Ta3W2Co in P4/mmm
functional: r²SCAN
volume: 16.0 Å³/atom

Ag2MnPbSe4 in I-42m
functional: LDA
remark: doubtful: it includes the strain energy of another functional's geometry
energy of formation: -0.06 eV/atom

KNbSe3 in R-3
functional: mTASK
remark: doubtful
hole mass (harmonic mean over directions): 0.662 m_e

Y2PtAg in Fm-3m
functional: LAK
volume: 23.3 Å³/atom